{"compound": "(110)-stacked superlattice of perovskite-structured SrTiO₃ and CaHfO₃", "system": "1 and 1 cation planes in turn, stress-free, space group Ccc2", "method": "DD-PBE0 on r2SCAN+rVV10 geometries", "remark": "not checked against measurements", "calculated band gap [eV]": 5.0}
{"compound": "the first transition state in the aqueous cleavage of the Si-C bond of Si(OSiH3)3-CH3 (a cluster model of a low-k organosilicate) by HF2⁻", "system": "3 further explicit waters, etchant at 1 mol/L, associative path; at this point: Si-F forms", "method": "ωB97M-V/SMD//B3LYP-D4", "Si-C Wiberg bond order (bond to the leaving group)": 0.80, "intrinsic atomic orbital charge on the central Si [e]": 1.79, "intrinsic atomic orbital charge on the leaving C [e]": -0.91, "Si-F Wiberg bond order (forming bond)": 0.22}
{"compound": "amorphous SiO₂ slab with an areal density of 4.1 OH per nm²", "system": "etch step (*O)3Si(OH) + HCl(g) → (*O)3SiCl + H2O(g) (HCl replacing OH), initial d(Si–O) = 1.59, 1.61, 1.64, 1.65 Å at one Si site, 1.45 nm² supercell", "method": "r2SCAN+rVV10", "remark": "one patch of a glass that a learned potential made; one site of one small amorphous model; the surface is metastable, as it has a lower form", "zero-point correction to the activation barrier (from the adsorbed state) [eV]": 0.08, "zero-point correction to the transition-state energy (relative to the separated reactants) [eV]": 0.13, "zero-point correction to the adsorption energy before reaction [eV]": 0.06, "zero-point correction to the reaction energy (from the separated reactants to the separated products) [eV]": 0.03}
{"compound": "the reaction SiCH3* → CH3* + Si* on Si-terminated C49-TiSi2(021) (axes a < c < b)", "method": "optB88-vdW//rev-vdW-DF2", "remark": "not checked against measurements", "reaction energy (each species adsorbed separately) [eV]": -0.01}
{"compound": "the gas-phase dissociation BCl2(OH)⁺ → BCl2⁺ + OH", "method": "ωB97M-V//ωB97X-D3(BJ)", "remark": "not checked against measurements", "dissociation energy at 0 K [eV]": 2.36}
{"compound": "one Fe atom on free-standing graphene with a divacancy whose 4 rim atoms each carry one H", "system": "where it lands, in a periodic sheet of 74 atoms", "method": "r2SCAN+rVV10", "work function (on the atom's side) [eV]": 4.25}
{"compound": "gas-phase reaction Cd(NEtMe)2 → Cd(NHMe)(NEtMe) + C2H4", "method": "transition-state theory on CCSD(T)//PBE0-D3(BJ)", "remark": "not checked against measurements; a lower saddle may have been missed", "log10 of the high-pressure rate constant in s⁻¹ (200 °C)": -14.3, "log10 of the high-pressure rate constant in s⁻¹ (300 °C)": -9.5, "log10 of the high-pressure rate constant in s⁻¹ (400 °C)": -6.0}
{"compound": "gaseous Mg(NEtMe)(OH)", "system": "name: (ethylmethylamido)(hydroxo)magnesium", "method": "B2GP-PLYP-D3(BJ)//ωB97X-D3(BJ)", "remark": "not checked against measurements", "vertical ionization energy [eV]": 7.46, "adiabatic ionization energy [eV]": 7.23, "adiabatic electron affinity [eV]": 0.31, "anion vertical detachment energy [eV]": 0.93}